DFT results

compound & space group & method & result \\
\hline
tetragonal BaLa$_{2}$ & I4/mmm & r2SCAN & V$_{zz}$ at the Ba nucleus -8.62 ×10²¹ V/m²; EFG asymmetry parameter η at the Ba site 0.24; Ba quadrupolar coupling constant C$_{Q}$ (absolute value) 49.2 MHz; highest Ba NQR frequency 24.8 MHz; V$_{zz}$ at the La nucleus -2.30 ×10²¹ V/m²; EFG asymmetry parameter η at the La site 0.68 \\
orthorhombic SrIrGa$_{4}$ & Cmcm & r2SCAN & V$_{zz}$ at the Ir nucleus 8.75 ×10²¹ V/m²; EFG asymmetry parameter η at the Ir site 0.46 \\
hexagonal Pt$_{2}$InAl & P6$_{3}$/mmc & r2SCAN & V$_{zz}$ at the Pt nucleus -14.4 ×10²¹ V/m²; EFG asymmetry parameter η at the Pt site 0.00 \\
HfAuIn2 & P4/mmm & r2SCAN & V$_{zz}$ at the Hf nucleus 3.69 ×10²¹ V/m²; Hf quadrupolar coupling constant C$_{Q}$ (absolute value) 301 MHz; highest Hf NQR frequency 64.4 MHz; V$_{zz}$ at the Au nucleus 18.0 ×10²¹ V/m²; EFG asymmetry parameter η at the Au site 0.00 \\
monoclinic Li$_{2}$HgS$_{2}$ & C2/m & r2SCAN & V$_{zz}$ at the Hg nucleus -75.0 ×10²¹ V/m²; EFG asymmetry parameter η at the Hg site 0.10; Hg quadrupolar coupling constant C$_{Q}$ (absolute value) 702 MHz; highest Hg NQR frequency 351 MHz \\
tetragonal CoPtSn$_{4}$ & P4/mmm & r2SCAN & V$_{zz}$ at the Pt nucleus 1.25 ×10²¹ V/m²; EFG asymmetry parameter η at the Pt site 0.00 \\
orthorhombic La$_{2}$NiAu & Pmc2$_{1}$ & r2SCAN & V$_{zz}$ at the Au nucleus -22.2 ×10²¹ V/m²; EFG asymmetry parameter η at the Au site 0.72 \\
LaMg2AuGe & I4mm & r2SCAN & V$_{zz}$ at the Au nucleus -16.8 ×10²¹ V/m²; EFG asymmetry parameter η at the Au site 0.00; Au quadrupolar coupling constant C$_{Q}$ (absolute value) 223 MHz; highest Au NQR frequency 111 MHz \\
tetragonal La$_{2}$Bi$_{2}$TeSe & P4mm & r2SCAN+rVV10 & V$_{zz}$ at the Se nucleus -5.40 ×10²¹ V/m²; EFG asymmetry parameter η at the Se site 0.00 \\
Ir2AuZn8 & Cmmm & r2SCAN & V$_{zz}$ at the Ir nucleus -6.55 ×10²¹ V/m²; EFG asymmetry parameter η at the Ir site 0.80; Ir quadrupolar coupling constant C$_{Q}$ (absolute value) 129 MHz; highest Ir NQR frequency 71.2 MHz; V$_{zz}$ at the Au nucleus -17.8 ×10²¹ V/m²; EFG asymmetry parameter η at the Au site 0.05 \\
IrRuCaB₂ & I-4m2, no. 119 & r2SCAN & V$_{zz}$ at the Ir nucleus 41.5 ×10²¹ V/m²; EFG asymmetry parameter η at the Ir site 0.00; Ir quadrupolar coupling constant C$_{Q}$ (absolute value) 819 MHz; highest Ir NQR frequency 409 MHz \\
monoclinic Ba$_{6}$InN & C2/m & r2SCAN+rVV10 & V$_{zz}$ at the In nucleus -7.88 ×10²¹ V/m²; EFG asymmetry parameter η at the In site 0.65; In quadrupolar coupling constant C$_{Q}$ (absolute value) 147 MHz; highest In NQR frequency 23.7 MHz; V$_{zz}$ at the N nucleus -0.85 ×10²¹ V/m²; EFG asymmetry parameter η at the N site 0.16 \\